We ran HSE06 on Co₁₁Pb₃Si₂ (cobalt lead silicide) in #123 (remark: doubtful: it includes the strain energy of another functional's geometry) and found that its mixing energy relative to Co₁₁Si₅ and Co₁₁Pb₅ in the Pm3̄m structure is 62.23 meV atom⁻¹.